DD-PBE0 on HSE06 geometries gives the nitrogen-iron pair (N_i–Fe_Ga) in wurtzite gallium(III) nitride (charge 0, spin 2, about Cs symmetry, nucleus: Ga with 4 N at 1.94 to 1.96 Å, 3.18 Å from the atom with the most spin) a ⁶⁹Ga quadrupole coupling constant of -6.70 MHz and a local spin population from Voronoi analysis of 0.002 electrons.